Within DFT (PBEsol), monoclinic (P21/c) HfO2 with Te on 12.5% of the cation sites (stress-free, one quasi-random Hf28Te4O64 cell) (remark: not checked against measurements) is found to have a shortest cell edge in the pseudocubic setting of 5.142 angstrom, a pseudocubic lattice parameter b_pc, with a_pc ≤ b_pc ≤ c_pc of 5.179 angstrom and a long-axis lattice parameter of the pseudocubic cell of 5.341 angstrom.